Computed values

Compound, Space group, Method, Mean energy of a set of vacancies with the RPA's correction [eV]
Pt2Mo-type VNi2, Immm, r2SCAN with the RPA's correction, 1.93
CoPt3, "Pm-3m, No. 221", r2SCAN with the RPA's correction, 2.12
Ga2LaPt3, "P6/mmm, No. 191", r2SCAN with the RPA's correction, 1.11
potarite (HgPd), -, r2SCAN with the RPA's correction, 0.99
Pd2Pt3Sr, "P6/mmm, No. 191", r2SCAN with the RPA's correction, 1.82
Zr2TaSi2, P4/mbm, r2SCAN with the RPA's correction, 3.35
NiAs-type PtSb, -, r2SCAN with the RPA's correction, 0.93
B2 MgY, -, r2SCAN with the RPA's correction, 1.80